First-principles data

At the DFT-r2SCAN level, ZrPdPt in Cmcm shows an average Bader charge of Zr of 1.86 e, an average Bader charge of Pd of -0.48 e and an average Bader charge of Pt of -1.38 e.

At the DFT-r2SCAN level, TaCoB3 in Cmcm shows a heat of formation of -0.55 eV atom⁻¹.